Ge3 O2 Se4 (space group P1, No. 1) by DFT-LDA (remark: doubtful: it includes the strain energy of another functional's geometry) => energy of mixing from GeO2 and GeSe2 in the P3121 structure 60.36 meV/atom
Cu4 Ru1 Ti1 (space group F-43m, No. 216) by GGA-PBEsol => formation energy -0.03 eV/atom
ordered SrSb0.5As2.5 (space group Cm, No. 8) by r²SCAN => highest zone-centre vibration of the computed cell 239.8 cm⁻¹, energy of mixing from SrSb3 and SrAs3 in the C2/m structure 5.418 meV/atom
Fr1 Hg1 Li1 Se2 (space group I-4m2, No. 119) by DD-r²SCANH => calculated band gap 2.04 eV
ScIn3Te6 (space group R3) by SevenNet-l3i5 (machine-learned potential) => elastic constant C11 45.99 GPa, elastic constant C12 29.19 GPa, elastic constant C13 23.96 GPa, elastic constant C33 41.44 GPa, elastic constant C44 -2.56 GPa
B2AsN (space group P-4m2), at 8 GPa by DFT-LDA => volume 9.0 Å³/atom
ordered GeS0.5Te0.5 (space group R3m, No. 160), at a pressure of 2 GPa by rVV10 (remark: without LO-TO splitting) => highest zone-center phonon frequency 215 cm-1
MnW3B8 (space group Fmmm) by MACE-MPA-0 (machine-learned potential) (remark: not the ground state) => bulk modulus 219 GPa
Cr1 Mo2 Pt6 Zn3 (space group Cmmm, No. 65) by GGA-PBEsol (remark: not the ground state) => lowest optical phonon at the zone centre (negative if imaginary) 87.46 cm⁻¹
C1 Ge1 Si6 (space group P3m1, No. 156) by AM05 => density of states within about 0.2 eV of the Fermi level 0.104 states/eV per atom
Ag1 Cu1 Zr1 (space group I4mm, No. 107), fixed ZrPdAg cell by r²SCAN (remark: doubtful) => Drude plasma energy (in the basal plane) 2.053 eV, Drude plasma energy (along c) 1.305 eV
F6 Li1 Tl1 Zr1 (space group P312, No. 149) by GGA-PBEsol => lowest optical phonon at the zone centre (negative if imaginary) 48.14 cm⁻¹
B2 Fe3 Pd1 (space group Fmm2, No. 42) by r²SCAN => formation energy -0.11 eV/atom
Cr3Si-type V3Pt, +0.75% strain applied along the [110] axis by r²SCAN => calculated band gap 0.00 eV; vs expt.: unstrained V3Pt (A15, Pm-3n): band gap 0 eV (a metal, no gap)
HfTiSi (space group Fmmm) by PBEsol+DMFT => largest lasting moment of a d shell in the paramagnet 0.093 μB, largest instantaneous moment of a d shell 1.621 μB, mass enhancement of the quasiparticles 1.115
Ca1 Cl4 Tl2 (space group C2/m, No. 12) by r²SCAN (remark: without LO-TO splitting) => highest zone-center phonon frequency 238 cm-1
Ti2ZnGe3 (space group Amm2), -1% biaxial strain in the (100) plane by r²SCAN (remark: without LO-TO splitting) => highest zone-center phonon frequency 314 cm-1
zinc-blende InN by HSE => calculated band gap 0.54 eV; vs expt.: band gap 0.61 eV (zincblende, direct)
C1 V1 Zr1 (space group C2/m, No. 12) by PET-OMAD-S (machine-learned potential) => formation energy -0.56 eV/atom
Ba2 O1 Po1 (space group P4/nmm, No. 129) by HSE => mean electron effective mass 0.35 m_e
Ti1 V1 (space group P21/m, No. 11) by WC => volume 14.8 Å³/atom
ordered In0.5Al0.5P0.25As0.75 (space group R3m, No. 160) by HISS => lowest optical phonon at the zone centre (negative if imaginary) 49.17 cm⁻¹
Mo1 N4 Ti1 Zr2 (space group Pmm2, No. 25) by r²SCAN => calculated band gap 0.00 eV
Pb2Zn3S2Se3 (space group R3m) by GGA-PBEsol => mean electron effective mass 0.69 m_e
D0c Pt3Al by LDA+SOC => density of states within about 0.4 eV of the Fermi level 0.515 states/eV per atom
Cu1 Si1 Y1 (space group P4/nmm, No. 129) by r²SCAN+rVV10 => formation energy -0.70 eV/atom
InTe (space group Fm-3m), +2.4% biaxial strain in the (111) plane by r²SCAN (remark: without LO-TO splitting) => highest zone-center phonon frequency 78 cm-1
Ni1 S1 (space group Fm-3m, No. 225) by DFT-LDA => formation energy -0.40 eV/atom; vs expt.: Ni1 S1 (α): formation enthalpy -82 kJ/mol, or -0.425 eV/atom
Al1 O6 Pb2 Ta1 (space group Fm-3m, No. 225) by DFT-LDA => mean electron effective mass 0.26 m_e
ordered Mg0.25Zn0.75Se0.25Te0.75 (space group R3m, No. 160) by PET-MAD-S 1.6 (machine-learned potential) => shear modulus (Hill average) 21.52 GPa, Young's modulus (Hill average) 56.08 GPa, elastic constant C11 83.07 GPa, elastic constant C12 32.76 GPa, elastic constant C13 27.23 GPa, elastic constant C33 86.10 GPa
LuAuOS (space group Cmme) by HSE => density 10.13 g/cm³, mean distance to the nearest neighbour 2.308 Å, lattice constant a 5.505 Å, lattice constant b 5.531 Å, lattice constant c 9.047 Å, mean distance from the Lu site to its 4 nearest neighbours 2.218 Å
ordered Si0.625Ge0.375 (space group P1, No. 1) by GGA-PBEsol => density of states within about 0.4 eV of the Fermi level 0.190 states/eV per atom, highest zone-centre vibration of the computed cell 431.7 cm⁻¹, energy of mixing from Si and Ge in the Ia-3 structure 15.93 meV/atom